Q: What does PBEsol give for Zn$_{3}$Mg$_{2}$Se$_{3}$Te$_{2}$ [Cm, No. 8] (remark: doubtful)?
A: The orientationally averaged effective hole mass (harmonic average) is 0.298 mₑ.